Calculated properties

one additional C atom incorporated in an amorphous TiSi matrix (in the deepest energy well of each simulation box, averaged over boxes) was studied in r²SCAN (remark: a learned potential made the glass), where its distance from C to the nearest host atom equals 1.87 Å and its coordination number of C equals 6.